Simulation summary

* RbPtSi [No. 64]: r²SCAN reflectance (450 nm) 38 %, reflectance (550 nm) 45 %, reflectance (633 nm) 46 %, reflectance (650 nm) 44 %
* CaPtAu2 [No. 123]: r²SCAN reflectance (450 nm) 54 %, reflectance (550 nm) 57 %, reflectance (633 nm) 67 %, reflectance (650 nm) 69 %
* Y3PdAg2In3 [No. 189]: r²SCAN reflectance (450 nm) 42 %, reflectance (550 nm) 49 %, reflectance (633 nm) 51 %, reflectance (650 nm) 52 %
* CaBi [No. 123]: r2SCAN+rVV10 reflectance (450 nm) 27 %, reflectance (550 nm) 64 %, reflectance (633 nm) 74 %, reflectance (650 nm) 74 %
* BaAg3Ga [No. 74]: r²SCAN reflectance (450 nm) 52 %, reflectance (550 nm) 62 %, reflectance (633 nm) 60 %, reflectance (650 nm) 59 %
* ScCo2NiB [No. 123]: r²SCAN reflectance (450 nm) 47 %, reflectance (550 nm) 54 %, reflectance (633 nm) 53 %, reflectance (650 nm) 53 %
* CaPt2Si3 [No. 12]: r²SCAN reflectance (450 nm) 49 %, reflectance (550 nm) 53 %, reflectance (633 nm) 56 %, reflectance (650 nm) 56 %
* Ba2La3Si7 [No. 189]: r²SCAN reflectance (450 nm) 42 %, reflectance (550 nm) 48 %, reflectance (633 nm) 50 %, reflectance (650 nm) 50 %
* Ba4SrZn5 [No. 123]: r²SCAN reflectance (450 nm) 66 %, reflectance (550 nm) 59 %, reflectance (633 nm) 55 %, reflectance (650 nm) 54 %
* Nb5Ag [No. 65]: r²SCAN reflectance (450 nm) 56 %, reflectance (550 nm) 63 %, reflectance (633 nm) 66 %, reflectance (650 nm) 67 %
* MgZr2Ge2 [No. 127]: r²SCAN reflectance (450 nm) 48 %, reflectance (550 nm) 48 %, reflectance (633 nm) 49 %, reflectance (650 nm) 49 %
* Zr2RhPt [No. 38]: r²SCAN reflectance (450 nm) 51 %, reflectance (550 nm) 53 %, reflectance (633 nm) 54 %, reflectance (650 nm) 54 %
* LaPt2Ga2 [No. 139]: r²SCAN reflectance (450 nm) 42 %, reflectance (550 nm) 51 %, reflectance (633 nm) 56 %, reflectance (650 nm) 58 %
* Nb4GeB [No. 124]: r²SCAN reflectance (450 nm) 53 %, reflectance (550 nm) 56 %, reflectance (633 nm) 59 %, reflectance (650 nm) 59 %
* YScCu2Si2 [No. 164]: r²SCAN reflectance (450 nm) 37 %, reflectance (550 nm) 47 %, reflectance (633 nm) 58 %, reflectance (650 nm) 59 %
* Ba2In4Ga3Ge [No. 115]: r²SCAN reflectance (450 nm) 61 %, reflectance (550 nm) 58 %, reflectance (633 nm) 59 %, reflectance (650 nm) 58 %
* V3Zn3N [No. 227]: r²SCAN reflectance (450 nm) 50 %, reflectance (550 nm) 49 %, reflectance (633 nm) 50 %, reflectance (650 nm) 52 %
* Sc4Ir2Cu [No. 166]: r²SCAN reflectance (450 nm) 39 %, reflectance (550 nm) 46 %, reflectance (633 nm) 51 %, reflectance (650 nm) 51 %
* La3Cu4Zn2 [No. 12]: r²SCAN reflectance (450 nm) 44 %, reflectance (550 nm) 66 %, reflectance (633 nm) 77 %, reflectance (650 nm) 79 %
* Ba7Ge3N2 [No. 65]: r²SCAN reflectance (450 nm) 42 %, reflectance (550 nm) 42 %, reflectance (633 nm) 42 %, reflectance (650 nm) 42 %
* Ta3WMn2 [No. 123]: r²SCAN reflectance (450 nm) 57 %, reflectance (550 nm) 57 %, reflectance (633 nm) 57 %, reflectance (650 nm) 57 %
* BaPt2InSn [No. 11]: r²SCAN reflectance (450 nm) 43 %, reflectance (550 nm) 64 %, reflectance (633 nm) 61 %, reflectance (650 nm) 62 %
* Sc5TeSe5 [No. 12]: r²SCAN reflectance (450 nm) 27 %, reflectance (550 nm) 16 %, reflectance (633 nm) 11 %, reflectance (650 nm) 11 %
* La3Mg7Ir4 [No. 12]: r²SCAN reflectance (450 nm) 55 %, reflectance (550 nm) 55 %, reflectance (633 nm) 57 %, reflectance (650 nm) 58 %